First-principles data

* trigonal Ag₂CuIn (space group P3m1): MACE-MPA-0 (machine-learned potential) ΔE_f 0.1 eV per atom